First-principles data

Task: estimate the LDA result for BaCa2P2 (P-3m1).
Answer: calculated widest gap in the density of states around E$_F$ 1.376 eV and calculated HOMO-LUMO energy gap ΔE$_{HL}$ 1.376 eV

Task: estimate the HSE06 result for the (010) face of Y$_3$Ir (Pnma, orthorhombic) (9.2-Å-thick slab) (remark: doubtful: it includes the strain energy of another functional's geometry).
Answer: surface energy per unit area 1.0 J/m^2

Q: What does LDA give for the (001) face of YHfSb (P4/nmm, tetragonal) (8.1-Å-thick slab)?
A: The surface energy per unit area is 1.1 J/m^2.

Q: What does optB88-vdW give for SnReS$_4$ (Cm, monoclinic)?
A: The near-Fermi-level density of states (DOS, window half-width ≈ 0.4 eV) is 0.339 states/eV per atom.

Task: estimate the r²SCAN result for Sb incorporated on the Pb sublattice (site 1 of 2) in KNaPb$_2$Br$_6$ (R3, rhombohedral) (1/6 substitution).
Answer: a 7.721 Å, lattice parameter c 20.94 Å, average bond length at the dopant site (6 nearest neighbors) 2.980 Å and relative variation of the volume per atom -0.155 %

Task: estimate the HSE06 result for Sc$_4$BiSb$_2$ (I-42d, tetragonal).
Answer: near-Fermi-level density of states (DOS, window half-width ≈ 0.4 eV) 0.841 states/eV per atom

Task: estimate the PBEsol result for the (10-10) surface of CrIr5 (P-62m) (4.1 Å film).
Answer: average nearest-neighbor distance 2.463 Å, separation of the film's two opposite outermost atomic planes 2.526 Å and min. internuclear distance 2.456 Å

Q: What does r²SCAN give for a neutral La-on-Fe antisite defect (7-fold site) in LaFe$_3$Ge$_2$ (P6$_3$/mmc, hexagonal) (36 atoms per supercell, pure elements as reference)?
A: The formation enthalpy is 2.4 eV.

Q: What does PBEsol give for the (100) face of SmRh$_2$Ge$_2$ (I4/mmm, tetragonal) (4.1-Å-thick slab)?
A: The surface energy per unit area is 1.6 J/m^2.

Task: estimate the PBEsol+DMFT result for a neutral native Mo interstitial in molybdenum triiodide (Pmmn, orthorhombic) (32-atom host supercell).
Answer: largest persistent d-electron local moment in the paramagnet 2.577 μB and largest instantaneous d-shell magnetic moment 2.884 μB

Task: estimate the r²SCAN+D3(BJ) result for P incorporated on the Se sublattice (6-fold site) in Bi$_8$Se$_3$ (C2/m, monoclinic) (1/9 substitution) (remark: doubtful).
Answer: ΔE$_{sub}$ 1.0 eV

Q: What does PBEsol give for the (010) face of LiCNS (Pnma, orthorhombic) (7.3-Å-thick slab) (remark: doubtful: the cells may differ in a second way, such as a distortion that only some of them made, so their differences needn't come from the stated change)?
A: The calculated band gap is 4.2 eV.